DFT results

With r2SCAN ΔSCF on r2SCAN+rVV10 geometries, we obtain for a C atom (in a molecule with no bond to the surface; bonded to H, 2 C and Ru; C-C 1.43 to 1.52 Å, C-Ru 2.18 Å; one of 4 alike) of intact adsorbed (benzene)(1,3-cyclohexadiene)ruthenium on a-SiO2 (4.1 OH/nm²) (areal coverage of 0.69 per square nanometer) (remark: its lab check passed, but had no case like this; one small patch, and a learned potential made the glass; the surface is metastable, as it has a lower form) a C 1s binding energy (referenced to the vacuum level of the adsorbate-free surface, calibrated to one measured line) of 289.27 eV.